Computed values

At the r²SCAN+rVV10 level, a Br atom (bonded to 3 Co of the surface; one of 3 alike) of reacted SiBr4 (split into BrSi (on Co) and 3 × Br (on Co)) on clean Co(0001) (coverage 1.19 per nm²) (remark: other products may be lower) shows a shortest bond length Br-Co (to the surface) of 2.47 Å, a longest bond length Br-Co (to the surface) of 2.49 Å and a height above the adsorbate-free surface's top heavy atom of 2.0 Å.